Q: What does r2SCAN give for N on O's site next to interstitial H in alpha-Al2O3 in R-3c (charge 0, C1 symmetry)?
A: The distance H···O (to the nearest acceptor that the defect's H faces) is 1.869 Å, the bond length N-H (at the defect) is 1.020 Å and the net spin moment is 0 μB.

Q: What does rev-vdW-DF2 give for the Langmuir–Hinshelwood step NH3* + Cl* → NH2* + HCl* on the (110) surface of Mo precovered with 8.9 Cl per nm² (lateral cell area: 1.12 nm²) (remark: this method missed its lab check on clean surfaces' barriers; the layer rearranges into a higher form than its reference, and a lower one may exist; the barrier may be too high, as the path starts above the reactants' lowest state)?
A: The activation barrier from the separately adsorbed reactants is 1.13 eV.

Task: estimate the PBEsol on HSE06 geometries result for the Va_As–H_i complex in GaAs (charge -1, spin 1/2, about C1 symmetry, nucleus: H with 1 Ga at 1.58 Å, part of the defect, 2.56 Å from the atom with the most spin) (remark: this charge is never the stable one).
Answer: isotropic ¹H hyperfine coupling a 8.61 MHz, axial ¹H hyperfine coupling b (A∥ = a + 2b) 4.04 MHz and net spin on the atom (in its Voronoi cell) 0.061 electrons

Q: What does LAK on r²SCAN geometries give for an O atom (bonded to 2 In and 1 Ga; 3.19 Å from the defect) at an O vacancy (charge +2; the missing O was bonded to 2 In and 2 Ga; nearest metals Ga at 2.2 Å, In at 2.6 Å, In at 2.7 Å, Ga at 2.7 Å and Ga at 3.4 Å) in a-In-Ga-O (cation ratio In:Ga = 2:1) (remark: such values missed their lab check; a learned potential made the glass)?
A: The quadrupole coupling C_Q of ¹⁷O is 3.65 MHz.